Calculated properties

Compound, Symmetry, Case, Theory, Remark, Result
Zn3CoTi8, "P4/mmm, no. 123", -, DFT (PBEsol), -, D(E) averaged from about 0.4 eV below to about 0.4 eV above E_F 0.896 states/eV per atom; spin polarization near the Fermi level -0.48 %; largest single-site spin moment (m_max) 0.378 Bohr magnetons
CsOsF6, R-3m, "+1% uniaxial strain along [1-100], other dimensions held", DFT (PBEsol), doubtful, electron effective mass 5.05 mₑ
Pt2PdCo3, "Amm2, no. 38", -, DFT (PBEsol), -, D(E) averaged from about 0.2 eV below to about 0.2 eV above E_F 0.894 states/eV per atom; spin polarization near the Fermi level -65.57 %; largest single-site spin moment (m_max) 1.962 Bohr magnetons
Ni2PdPt2Fe2, "C2/m, no. 12", uniaxial strain ∥ [001]: +1%, BEEF-vdW, -, theoretical energy gap 0.00 eV